Calculated properties

formula  system  method  remark  free energy of adsorption with harmonic vibrational contributions at 200 °C and 10 Pa [eV]  free energy of adsorption with harmonic vibrational contributions at 300 °C and 10 Pa [eV]  free energy of adsorption with harmonic vibrational contributions at 400 °C and 10 Pa [eV]
Cu(hfac)(vtms) adsorbed on Cu(111)  hfac: hexafluoroacetylacetonate, vtms: vinyltrimethylsilane, SiC5H12  rev-vdW-DF2  this method missed its lab check on binding energies  0.14  0.42  0.69
CH₂CO adsorbed on the Ir (111) facet  -  rev-vdW-DF2  this method missed its lab check on binding energies  -0.44  -0.16  0.12
SiH3I adsorbed on Si-terminated IrSi(011) (axes b < a < c)  -  rev-vdW-DF2  this method missed its lab check on binding energies; some starts fell apart, so it may be short-lived  0.58  0.81  1.04
AlClF2 adsorbed on Al-terminated Al3Ti(110)  -  r2SCAN+rVV10//rev-vdW-DF2  the same calculation in rev-vdW-DF2 missed its lab check on binding energies  -1.11  -0.85  -0.59